{"formula": "non-crystalline InGaZnO4", "case": "O atom (of those within 4 Å) whose 1s level changes most at an O vacancy (charge +2)", "xc": "LAK with a full core hole on r2SCAN geometries", "remark": "such values missed their lab check; a learned potential made the glass; some sites include a lasting rearrangement of the glass", "site-averaged O K-edge XANES onset energy (71 sites, 0.25 Mb cross-section criterion, 1 eV broadening, energy scale aligned with the measured ZnO peak) [eV]": 531.80, "lower end of the range of oxygen K-edge onsets across 71 sites (defined at 0.25 Mb, 1 eV spectral broadening, energy axis calibrated with the measured ZnO peak) [eV]": 530.73, "O K-edge onset (σ = 0.25 Mb, 1 eV broadening, calibrated to expt. ZnO peak, max. of 71 sites) [eV]": 532.83, "O K-edge onset std. dev. (1σ, 71 sites) [eV]": 0.45, "onset energy of oxygen K-shell absorption (0.25 Mb crossing, 1 eV spectral broadening, calibrated with the measured ZnO peak, average of the 5 atoms with bonds to 2 In and 1 Ga) [eV]": 531.32}
{"formula": "In-Ga-O in the amorphous phase (In:Ga at. ratio 2:1)", "case": "O atom (of a hydroxyl; neighbours In at 2.11 Å (which has 5 O), In at 2.25 Å (5 O), In at 2.31 Å (6 O); H at 0.989 Å; 0.99 Å from the defect) at interstitial H (charge +1; as a hydroxyl; nearest metals In at 2.5 Å, In at 2.6 Å, Ga at 2.6 Å, In at 2.6 Å and In at 2.7 Å), 1 eV broadening, energy scale calibrated to ZnO's measured peak", "xc": "r2SCAN with half a core hole", "remark": "such values missed their lab check; a learned potential made the glass", "O K-edge absorption onset at a cross section of 0.25 Mb [eV]": 533.55, "center of gravity of the O K-edge absorption from 528 to 548 eV [eV]": 539.83, "photon energy of the 1st of 2 absorption maxima at the oxygen K edge [eV]": 534.8, "O K-edge absorption peak energy (2nd of 2 peaks) [eV]": 539.8}
{"formula": "amorphous In-Zn oxide (In:Zn = 1:3)", "case": "mean spectrum of 8 random O atoms, defect-free, quenched sample 6, 1 eV broadening, energy scale calibrated to ZnO's measured peak", "xc": "LAK with a full core hole on r2SCAN geometries", "remark": "such values missed their lab check; a learned potential made the glass", "O K-edge absorption onset at a cross section of 0.25 Mb [eV]": 531.68, "center of gravity of the O K-edge absorption from 528 to 548 eV [eV]": 538.32, "X-ray energy at which the O K-edge absorption has its only peak [eV]": 534.0}
{"formula": "amorphous In-Zn oxide (In:Zn = 2:1)", "case": "O atom (neighbours Zn at 1.98 Å (which has 4 O), In at 2.15 Å (5 O), In at 2.21 Å (6 O), In at 2.22 Å (5 O)), defect-free, quenched sample 8, 1 eV broadening, energy scale calibrated to ZnO's measured peak", "xc": "r2SCAN with a full core hole", "remark": "such values missed their lab check; a learned potential made the glass", "O K-edge absorption onset at a cross section of 0.25 Mb [eV]": 531.82, "center of gravity of the O K-edge absorption from 528 to 548 eV [eV]": 538.12, "photon energy of the 1st of 2 absorption maxima at the oxygen K edge [eV]": 533.9, "O K-edge absorption peak energy (2nd of 2 peaks) [eV]": 537.4}
{"formula": "amorphous Ga-Zn oxide (Ga:Zn = 2:1)", "case": "O atom (neighbours Ga at 1.90 Å (which has 5 O), Zn at 1.99 Å (4 O), Zn at 2.01 Å (4 O), Zn at 2.03 Å (4 O)), defect-free, quenched sample 6, 1 eV broadening, energy scale calibrated to ZnO's measured peak", "xc": "r2SCAN with a full core hole", "remark": "such values missed their lab check; a learned potential made the glass", "O K-edge absorption onset at a cross section of 0.25 Mb [eV]": 532.53, "center of gravity of the O K-edge absorption from 528 to 548 eV [eV]": 538.93, "photon energy of the 1st of 3 absorption maxima at the oxygen K edge [eV]": 534.5, "O K-edge absorption peak energy (2nd of 3 peaks) [eV]": 537.9, "hν at O K-edge XAS peak 3 of 3 [eV]": 542.1}
{"formula": "amorphous mixed oxide of indium, gallium and zinc in the atomic proportions 1:4:1", "case": "O atom (neighbours Ga at 1.84 Å (which has 4 O), Ga at 1.89 Å (4 O), Ga at 1.90 Å (4 O)), defect-free, quenched sample 8, 1 eV broadening, energy scale calibrated to ZnO's measured peak", "xc": "LAK with a full core hole on r2SCAN geometries", "remark": "such values missed their lab check; a learned potential made the glass", "O K-edge absorption onset at a cross section of 0.25 Mb [eV]": 533.14, "center of gravity of the O K-edge absorption from 528 to 548 eV [eV]": 538.67, "photon energy of the 1st of 2 absorption maxima at the oxygen K edge [eV]": 534.8, "O K-edge absorption peak energy (2nd of 2 peaks) [eV]": 538.1}
{"formula": "In-Ga-O in the amorphous phase (In:Ga at. ratio 1:2)", "case": "O atom (neighbours Ga at 1.82 Å (which has 5 O), In at 2.10 Å (5 O), In at 2.21 Å (5 O)), defect-free, quenched sample 8, 1 eV broadening, energy scale calibrated to ZnO's measured peak", "xc": "LAK with a full core hole on r2SCAN geometries", "remark": "such values missed their lab check; a learned potential made the glass", "O K-edge absorption onset at a cross section of 0.25 Mb [eV]": 532.06, "center of gravity of the O K-edge absorption from 528 to 548 eV [eV]": 538.16, "photon energy of the 1st of 4 absorption maxima at the oxygen K edge [eV]": 533.5, "O K-edge absorption peak energy (2nd of 4 peaks) [eV]": 535.9, "hν at O K-edge XAS peak 3 of 4 [eV]": 538.4, "X-ray absorption peak energy E_p (O K edge, 4th of 4 peaks) [eV]": 545.8}
{"formula": "amorphous Ga-Zn oxide (Ga:Zn = 1:2)", "case": "O atom (neighbours Ga at 1.85 Å (which has 4 O), Zn at 1.97 Å (4 O), Zn at 2.02 Å (4 O), Zn at 2.12 Å (5 O)), defect-free, quenched sample 6, 1 eV broadening, energy scale calibrated to ZnO's measured peak", "xc": "r2SCAN with a full core hole", "remark": "such values missed their lab check; a learned potential made the glass", "O K-edge absorption onset at a cross section of 0.25 Mb [eV]": 532.09, "center of gravity of the O K-edge absorption from 528 to 548 eV [eV]": 538.82, "photon energy of the 1st of 3 absorption maxima at the oxygen K edge [eV]": 535.2, "O K-edge absorption peak energy (2nd of 3 peaks) [eV]": 538.6, "hν at O K-edge XAS peak 3 of 3 [eV]": 541.0}
{"formula": "In-Zn-O in the amorphous phase (In:Zn at. ratio 1:2)", "case": "O atom (neighbours Zn at 1.89 Å (which has 3 O), Zn at 1.96 Å (4 O), Zn at 2.00 Å (4 O), Zn at 2.05 Å (4 O); 3.11 Å from the defect) at an O vacancy (charge 0; the missing O was bonded to 2 In and 2 Zn; nearest metals In at 1.5 Å, Zn at 1.9 Å, Zn at 2.4 Å, In at 2.5 Å and Zn at 2.9 Å), 1 eV broadening, energy scale calibrated to ZnO's measured peak", "xc": "r2SCAN with half a core hole", "remark": "such values missed their lab check; a learned potential made the glass; includes a lasting rearrangement of the glass", "O K-edge absorption onset at a cross section of 0.25 Mb [eV]": 531.89, "center of gravity of the O K-edge absorption from 528 to 548 eV [eV]": 538.95, "photon energy of the 1st of 2 absorption maxima at the oxygen K edge [eV]": 537.0, "O K-edge absorption peak energy (2nd of 2 peaks) [eV]": 542.1}
{"formula": "Ga-Zn-O in the amorphous phase (Ga:Zn at. ratio 1:1)", "case": "O atom (neighbours Ga at 1.83 Å (which has 4 O), Ga at 1.94 Å (5 O), Ga at 2.00 Å (5 O)), defect-free, quenched sample 1, 1 eV broadening, energy scale calibrated to ZnO's measured peak", "xc": "r2SCAN with a full core hole", "remark": "such values missed their lab check; a learned potential made the glass", "O K-edge absorption onset at a cross section of 0.25 Mb [eV]": 532.46, "center of gravity of the O K-edge absorption from 528 to 548 eV [eV]": 539.11, "photon energy of the 1st of 3 absorption maxima at the oxygen K edge [eV]": 534.1, "O K-edge absorption peak energy (2nd of 3 peaks) [eV]": 541.3, "hν at O K-edge XAS peak 3 of 3 [eV]": 546.9}
{"formula": "non-crystalline Ga2O3", "case": "O atom (of a hydroxyl; neighbours Ga at 1.88 Å (which has 4 O), Ga at 1.94 Å (5 O); H at 0.976 Å; 0.98 Å from the defect) at interstitial H (charge +1; as a hydroxyl; nearest metals Ga at 2.4 Å, Ga at 2.5 Å, Ga at 3.0 Å, Ga at 3.1 Å and Ga at 3.2 Å), 1 eV broadening, energy scale calibrated to ZnO's measured peak", "xc": "r2SCAN with a full core hole", "remark": "such values missed their lab check; a learned potential made the glass", "O K-edge absorption onset at a cross section of 0.25 Mb [eV]": 534.54, "center of gravity of the O K-edge absorption from 528 to 548 eV [eV]": 539.58, "photon energy of the 1st of 2 absorption maxima at the oxygen K edge [eV]": 537.4, "O K-edge absorption peak energy (2nd of 2 peaks) [eV]": 540.8}
{"formula": "amorphous mixed oxide of indium, gallium and zinc in the atomic proportions 2:1:3", "case": "O atom (of a hydroxyl; neighbours Zn at 2.06 Å (which has 4 O), In at 2.08 Å (5 O), Zn at 2.14 Å (5 O); H at 1.037 Å; 1.04 Å from the defect) at interstitial H (charge +1; as a hydroxyl; nearest metals In at 2.4 Å, Zn at 2.4 Å, Zn at 2.5 Å, Zn at 2.6 Å and Zn at 2.7 Å), 1 eV broadening, energy scale calibrated to ZnO's measured peak", "xc": "r2SCAN with a full core hole", "remark": "such values missed their lab check; a learned potential made the glass", "O K-edge absorption onset at a cross section of 0.25 Mb [eV]": 532.82, "center of gravity of the O K-edge absorption from 528 to 548 eV [eV]": 539.48, "photon energy of the 1st of 2 absorption maxima at the oxygen K edge [eV]": 537.9, "O K-edge absorption peak energy (2nd of 2 peaks) [eV]": 540.4}
{"formula": "In-Zn-O in the amorphous phase (In:Zn at. ratio 1:1)", "case": "O atom (neighbours Zn at 2.11 Å (which has 4 O), In at 2.14 Å (6 O), In at 2.23 Å (5 O), In at 2.26 Å (5 O)), defect-free, quenched sample 7, 1 eV broadening, energy scale calibrated to ZnO's measured peak", "xc": "r2SCAN with half a core hole", "remark": "such values missed their lab check; a learned potential made the glass", "O K-edge absorption onset at a cross section of 0.25 Mb [eV]": 531.20, "center of gravity of the O K-edge absorption from 528 to 548 eV [eV]": 538.27, "photon energy of the 1st of 3 absorption maxima at the oxygen K edge [eV]": 533.8, "O K-edge absorption peak energy (2nd of 3 peaks) [eV]": 537.6, "hν at O K-edge XAS peak 3 of 3 [eV]": 546.1}
{"formula": "Ga-Zn-O in the amorphous phase (Ga:Zn at. ratio 1:5)", "case": "O atom (neighbours Zn at 1.92 Å (which has 3 O), Zn at 1.95 Å (4 O), Zn at 2.01 Å (4 O), Zn at 2.20 Å (4 O)), defect-free, quenched sample 2, 1 eV broadening, energy scale calibrated to ZnO's measured peak", "xc": "r2SCAN with half a core hole", "remark": "such values missed their lab check; a learned potential made the glass", "O K-edge absorption onset at a cross section of 0.25 Mb [eV]": 531.74, "center of gravity of the O K-edge absorption from 528 to 548 eV [eV]": 538.61, "photon energy of the 1st of 3 absorption maxima at the oxygen K edge [eV]": 533.1, "O K-edge absorption peak energy (2nd of 3 peaks) [eV]": 537.0, "hν at O K-edge XAS peak 3 of 3 [eV]": 542.9}
{"formula": "amorphous mixed oxide of indium, gallium and zinc in the atomic proportions 10:1:1", "case": "O atom (neighbours In at 2.15 Å (which has 5 O), In at 2.15 Å (5 O), In at 2.16 Å (5 O), In at 2.26 Å (6 O)), defect-free, quenched sample 5, 1 eV broadening, energy scale calibrated to ZnO's measured peak", "xc": "LAK with a full core hole on r2SCAN geometries", "remark": "such values missed their lab check; a learned potential made the glass", "O K-edge absorption onset at a cross section of 0.25 Mb [eV]": 531.78, "center of gravity of the O K-edge absorption from 528 to 548 eV [eV]": 538.25, "photon energy of the 1st of 2 absorption maxima at the oxygen K edge [eV]": 533.9, "O K-edge absorption peak energy (2nd of 2 peaks) [eV]": 538.7}
{"formula": "amorphous mixed oxide of indium, gallium and zinc in the atomic proportions 4:1:1", "case": "O atom (neighbours Ga at 1.88 Å (which has 4 O), Zn at 1.98 Å (4 O), In at 2.12 Å (6 O)), defect-free, quenched sample 7, 1 eV broadening, energy scale calibrated to ZnO's measured peak", "xc": "r2SCAN with a full core hole", "remark": "such values missed their lab check; a learned potential made the glass", "O K-edge absorption onset at a cross section of 0.25 Mb [eV]": 532.00, "center of gravity of the O K-edge absorption from 528 to 548 eV [eV]": 538.44, "photon energy of the 1st of 3 absorption maxima at the oxygen K edge [eV]": 533.7, "O K-edge absorption peak energy (2nd of 3 peaks) [eV]": 536.5, "hν at O K-edge XAS peak 3 of 3 [eV]": 546.9}
{"formula": "amorphous mixed oxide of indium, gallium and zinc in the atomic proportions 1:3:6", "case": "O atom (neighbours Ga at 1.89 Å (which has 4 O), Zn at 1.93 Å (4 O), In at 2.07 Å (6 O)), defect-free, quenched sample 5, 1 eV broadening, energy scale calibrated to ZnO's measured peak", "xc": "r2SCAN with half a core hole", "remark": "such values missed their lab check; a learned potential made the glass", "O K-edge absorption onset at a cross section of 0.25 Mb [eV]": 531.85, "center of gravity of the O K-edge absorption from 528 to 548 eV [eV]": 538.88, "photon energy of the 1st of 3 absorption maxima at the oxygen K edge [eV]": 535.8, "O K-edge absorption peak energy (2nd of 3 peaks) [eV]": 538.1, "hν at O K-edge XAS peak 3 of 3 [eV]": 541.2}
{"formula": "In-Ga-O in the amorphous phase (In:Ga at. ratio 1:1)", "case": "O atom (neighbours Ga at 2.00 Å (which has 5 O), In at 2.09 Å (5 O), In at 2.13 Å (6 O)), defect-free, quenched sample 7, 1 eV broadening, energy scale calibrated to ZnO's measured peak", "xc": "LAK with a full core hole on r2SCAN geometries", "remark": "such values missed their lab check; a learned potential made the glass", "O K-edge absorption onset at a cross section of 0.25 Mb [eV]": 531.58, "center of gravity of the O K-edge absorption from 528 to 548 eV [eV]": 538.41, "photon energy of the 1st of 2 absorption maxima at the oxygen K edge [eV]": 534.9, "O K-edge absorption peak energy (2nd of 2 peaks) [eV]": 538.1}
{"formula": "amorphous In-Zn oxide (In:Zn = 1:5)", "case": "O atom (neighbours Zn at 2.07 Å (which has 4 O), In at 2.11 Å (4 O), In at 2.12 Å (4 O), Zn at 2.23 Å (4 O); 2.32 Å from the defect) at an O vacancy (charge +2; the missing O was bonded to 3 In and 1 Zn; nearest metals In at 2.3 Å, In at 2.4 Å, In at 2.7 Å, Zn at 2.8 Å and Zn at 3.2 Å), 1 eV broadening, energy scale calibrated to ZnO's measured peak", "xc": "r2SCAN with half a core hole", "remark": "such values missed their lab check; a learned potential made the glass", "O K-edge absorption onset at a cross section of 0.25 Mb [eV]": 530.77, "center of gravity of the O K-edge absorption from 528 to 548 eV [eV]": 538.16, "photon energy of the 1st of 3 absorption maxima at the oxygen K edge [eV]": 535.6, "O K-edge absorption peak energy (2nd of 3 peaks) [eV]": 537.2, "hν at O K-edge XAS peak 3 of 3 [eV]": 544.2}
{"formula": "In-Zn-O in the amorphous phase (In:Zn at. ratio 5:1)", "case": "O atom (neighbours In at 2.10 Å (which has 6 O), In at 2.15 Å (5 O), In at 2.29 Å (5 O), In at 2.42 Å (6 O)), defect-free, quenched sample 5, 1 eV broadening, energy scale calibrated to ZnO's measured peak", "xc": "LAK with a full core hole on r2SCAN geometries", "remark": "such values missed their lab check; a learned potential made the glass", "O K-edge absorption onset at a cross section of 0.25 Mb [eV]": 531.32, "center of gravity of the O K-edge absorption from 528 to 548 eV [eV]": 538.08, "photon energy of the 1st of 3 absorption maxima at the oxygen K edge [eV]": 533.2, "O K-edge absorption peak energy (2nd of 3 peaks) [eV]": 539.7, "hν at O K-edge XAS peak 3 of 3 [eV]": 546.5}
{"formula": "In-Ga-O in the amorphous phase (In:Ga at. ratio 1:5)", "case": "O atom (neighbours Ga at 1.88 Å (which has 4 O), Ga at 1.92 Å (5 O), Ga at 1.92 Å (5 O)), defect-free, quenched sample 4, 1 eV broadening, energy scale calibrated to ZnO's measured peak", "xc": "r2SCAN with half a core hole", "remark": "such values missed their lab check; a learned potential made the glass", "O K-edge absorption onset at a cross section of 0.25 Mb [eV]": 533.01, "center of gravity of the O K-edge absorption from 528 to 548 eV [eV]": 539.48, "photon energy of the 1st of 3 absorption maxima at the oxygen K edge [eV]": 534.9, "O K-edge absorption peak energy (2nd of 3 peaks) [eV]": 538.1, "hν at O K-edge XAS peak 3 of 3 [eV]": 541.2}
{"formula": "amorphous mixed oxide of indium, gallium and zinc in the atomic proportions 3:1:2", "case": "O atom (neighbours Zn at 1.99 Å (which has 4 O), In at 2.14 Å (6 O), In at 2.23 Å (6 O), In at 2.25 Å (5 O)), defect-free, quenched sample 5, 1 eV broadening, energy scale calibrated to ZnO's measured peak", "xc": "r2SCAN with half a core hole", "remark": "such values missed their lab check; a learned potential made the glass", "O K-edge absorption onset at a cross section of 0.25 Mb [eV]": 531.42, "center of gravity of the O K-edge absorption from 528 to 548 eV [eV]": 538.64, "photon energy of the 1st of 3 absorption maxima at the oxygen K edge [eV]": 533.3, "O K-edge absorption peak energy (2nd of 3 peaks) [eV]": 538.6, "hν at O K-edge XAS peak 3 of 3 [eV]": 546.2}
{"formula": "Ga-Zn-O in the amorphous phase (Ga:Zn at. ratio 5:1)", "case": "mean spectrum of 8 random O atoms, defect-free, quenched sample 5, 1 eV broadening, energy scale calibrated to ZnO's measured peak", "xc": "r2SCAN with half a core hole", "remark": "such values missed their lab check; a learned potential made the glass", "O K-edge absorption onset at a cross section of 0.25 Mb [eV]": 532.77, "center of gravity of the O K-edge absorption from 528 to 548 eV [eV]": 539.28, "X-ray energy at which the O K-edge absorption has its only peak [eV]": 536.9}
{"formula": "amorphous In-Ga oxide (In:Ga = 3:1)", "case": "O atom (neighbours Ga at 2.04 Å (which has 5 O), In at 2.15 Å (6 O), In at 2.18 Å (6 O), In at 2.22 Å (6 O)), defect-free, quenched sample 5, 1 eV broadening, energy scale calibrated to ZnO's measured peak", "xc": "LAK with a full core hole on r2SCAN geometries", "remark": "such values missed their lab check; a learned potential made the glass", "O K-edge absorption onset at a cross section of 0.25 Mb [eV]": 531.76, "center of gravity of the O K-edge absorption from 528 to 548 eV [eV]": 538.50, "photon energy of the 1st of 3 absorption maxima at the oxygen K edge [eV]": 533.6, "O K-edge absorption peak energy (2nd of 3 peaks) [eV]": 537.5, "hν at O K-edge XAS peak 3 of 3 [eV]": 539.9}
{"formula": "amorphous mixed oxide of indium, gallium and zinc in the atomic proportions 3:1:1", "case": "O atom (neighbours Ga at 1.88 Å (which has 4 O), Zn at 2.14 Å (4 O), In at 2.14 Å (5 O), In at 2.18 Å (6 O); 2.6 Å from the defect) at an O vacancy (charge 0; the missing O was bonded to 2 In and 2 Zn; nearest metals Zn at 1.4 Å, Zn at 1.5 Å, In at 2.4 Å, In at 2.6 Å and Zn at 3.6 Å), 1 eV broadening, energy scale calibrated to ZnO's measured peak", "xc": "r2SCAN with half a core hole", "remark": "such values missed their lab check; a learned potential made the glass", "O K-edge absorption onset at a cross section of 0.25 Mb [eV]": 531.97, "center of gravity of the O K-edge absorption from 528 to 548 eV [eV]": 538.56, "photon energy of the 1st of 2 absorption maxima at the oxygen K edge [eV]": 535.2, "O K-edge absorption peak energy (2nd of 2 peaks) [eV]": 538.3}